- MoCuNi2 in I4/mmm: r2SCAN c-axis resistivity scaling figure of merit (ρ_0λ) 8.708 10⁻¹⁶ Ω m²
- PdNiSn in P4/nmm: PBEsol c-axis resistivity scaling figure of merit (ρ_0λ) 29.51 10⁻¹⁶ Ω m²